With rev-vdW-DF2//r2SCAN+rVV10, we obtain for the reaction [C4H9S]* + Ru(tmm)(CO)3 → [C4H9S]Ru(tmm)(CO)2* + CO (Ru(tmm)(CO)3 = tricarbonyl(trimethylenemethane)ruthenium) at a full inhibitor layer of butanethiol (bound by BuSH → C4H9S* + ½ H2; 5.0 per nm²), less one molecule per cell, on Mo(110), with half a layer of O in threefold hollows (2×1) (1.82 nm² cell) (remark: not checked against measurements; a higher saddle may lie on the way; an unconfirmed saddle; the reference layer relaxed to a lower form) an energy of the transition state with respect to the separated reactants of 1.94 eV and an activation barrier from the adsorbed state of 2.33 eV. Calculations on the reaction HfCl4 → HfCl3* + Cl* at a full inhibitor layer of diethyl disulfide (bound by Et2S2 → 2 C2H5S*; 2.7 per nm²) on bare (111) face of copper (in-plane cell area 1.48 nm²) with optB88-vdW//r2SCAN+rVV10 (remark: not checked against measurements; an unconfirmed saddle; the inhibitors move aside, over an unknown barrier) yield an energy of the transition state with respect to the separated reactants of 0.13 eV, an activation barrier from the adsorbed state of 0.73 eV and a ΔE_TS = E_TS(with inhibitor) − E_TS(without inhibitor), best site on each surface of 0.84 eV. With r2SCAN+rVV10, we obtain for the reaction O-H* + GaMe3 → O-GaMe2* + CH4 (GaMe3 = trimethylgallium) at a full inhibitor layer of (dimethylamino)trimethylsilane (bound by SiMe3(NMe2) + H* → SiC3H9* + C2H7N; 2.8 per nm²), less one molecule per cell, on a-SiO2 slab with 4.1 surface OH per nm² (in-plane cell area 1.45 nm²) (remark: not checked against measurements; one patch of a glass that a learned potential made; the slab has a lower form) an energy of the transition state with respect to the separated reactants of 0.20 eV, an activation barrier from the adsorbed state of 0.85 eV, a ΔE_TS = E_TS(with inhibitor) − E_TS(without inhibitor), best site on each surface of 0.63 eV, an energy of the adsorbed products relative to the separated reactants of -1.73 eV and a reaction energy from the separated reactants to the separated products of -1.54 eV. Calculations on H2 adsorbed on non-crystalline Ta2O5 with 4.7 OH nm⁻², on which O-H* + MoO2Br2 → O-MoO2Br* + HBr has taken place (1.27 nm² supercell, gas pressure 10 Pa) with transition-state theory on HSE06-D3(BJ)//r2SCAN+rVV10 (remark: not checked against measurements; one patch of a glass that a learned potential made; the precursor's own reaction is doubtful; the reference surface relaxed to a lower form; the slab has a lower form) yield a log10(θ) at adsorption-desorption equilibrium for the intact molecule, 250 °C, reactions ignored of -6.8.